Calculated properties

According to DFT (PBEsol), Fe3Co2(010) (Fmmm, orthorhombic) (7.9 Å thick film) has a mean distance to the nearest neighbour of 2.376 Å, a distance between the film's outermost nuclei of 5.983 Å and a shortest distance between two atoms of 2.346 Å.
At the r²SCAN+rVV10 level, GeSb2Te4 (R3m) (remark: doubtful: it includes the strain energy of another functional's geometry) shows a formation energy of -0.09 eV/atom. Measurements on GeSb2Te4 (phase not stated) find a formation enthalpy of -92 kJ/mol.